{"formula": "aminated monoclinic HfO2(001), with 3.8 bridging NH2 and 3.8 bridging OH per nm²", "case": "surface Hf atom (bonded to 6 O; 1.7 Å below the adsorbate-free surface's top heavy atom) beside reacted SiMe3Cl (split into C3H9Si (on N) and Cl (on Hf)), coverage 0.95 per nm²", "xc": "PBEsol ΔSCF on r2SCAN+rVV10 geometries", "remark": "its lab check passed, but had no case like this; the surface is metastable, as it has a lower form; other products may be lower; less sure for a transition metal in a compound", "ΔEB(Hf 4f7/2) relative to the substrate line [eV]": 0.06}